DFT results

BEEF-vdW run on ordered TiAsTe₀.₅Se₀.₅ in Imm2 finished: volume = 19.6 Å^3/atom
DFT (r2SCAN) run on RbICl in P1, constrained to the KICl lattice (remark: without LO-TO splitting) finished: top zone-centre optical mode = 270 cm^-1
WC run on LuSi in Cmcm, on the lattice of HfSi finished: DOS near E_F (about ±0.2 eV) = 0.577 states/eV per atom
DFT (r2SCAN) run on VCo₃Al₂ in P4/mmm, uniaxial strain ε = -2.4% along [001] finished: DOS near E_F (about ±0.2 eV) = 0.508 states/eV per atom, spin polarisation of the electronic states near the Fermi level = 79.09 %, maximum site-projected spin moment = 0.993 μB, strain energy per atom = 3.099 meV/atom, uniaxial stress σ (positive in tension) = -4.288 GPa
rVV10 run on PbBrI in R3̄m, +2% biaxial strain parallel to (0001) finished: calculated lowest direct bandgap = 1.934 eV
DFT-PBEsol run on NaZr₂SbTe₂ in R3̄m (remark: without LO-TO splitting) finished: top zone-centre optical mode = 217 cm^-1
DFT (r2SCAN) run on Ba₂LaFeO₆ in Fm3̄m (remark: not the ground state) finished: net magnetic moment μ = 0.30 μ_B/atom
hybrid DFT (HSE06) run on BaAuO2 in P63/mmc (remark: without LO-TO splitting) finished: top zone-centre optical mode = 705 cm^-1